hybrid DFT (HSE06) gives monoclinic FrRb2I2Br in Cm (remark: doubtful: it includes the strain energy of another functional's geometry) an energy of mixing from FrRb2Br3 and FrRb2I3 in the P-3m1 structure of 7.871 meV/atom.